Calculations on BiCaS₃ (space group C2/m) with LDA yield a m_e* of 0.48 m_e.